compound & system & functional & effective number of nearest neighbors of N & mean bond distance of N to its bonded neighbours [Å] \\
\hline
(Ca, Ti) co-doped layered hexagonal AlN with 8.33% Ca and 8.33% Ti on the cation sites, layers held flat & epitaxially strained to the (0001) plane of the wurtzite phase at -2% biaxial strain, single Al$_{40}$Ca$_{4}$Ti$_{4}$N$_{48}$ SQS & r2SCAN+rVV10 & 3.1 & 1.803 \\
layered hexagonal (held flat) AlN with Mg on 25% of the cation sites and Hf on 25% of the cation sites, with the dopants confined to every second basal plane & supercell of Al$_{24}$Mg$_{12}$Hf$_{12}$N$_{48}$, σ$_{ij}$ = 0 for all components & r2SCAN+rVV10 & 4.6 & 2.047 \\
(Sr, Zr) co-doped layered hexagonal AlN with 8.33% Sr and 8.33% Zr on the cation sites, layers held flat & fully relaxed Al$_{40}$Sr$_{4}$Zr$_{4}$N$_{48}$ supercell, one special quasi-random structure & r2SCAN+rVV10 & 4.0 & 1.969 \\
(Zn, W) co-doped layered hexagonal AlN with 12.5% Zn and 4.17% W on the cation sites, layers held flat & fully relaxed Al$_{40}$Zn$_{6}$W$_{2}$N$_{48}$ supercell, one special quasi-random structure & r2SCAN+rVV10 & 4.4 & 1.951 \\
sphalerite-type AlN with Li and Ta occupying 16.7% and 16.7% of the cation sublattice, respectively & fully relaxed Al$_{32}$Li$_{8}$Ta$_{8}$N$_{48}$ supercell, one special quasi-random structure & r2SCAN+rVV10 & 3.8 & 1.918 \\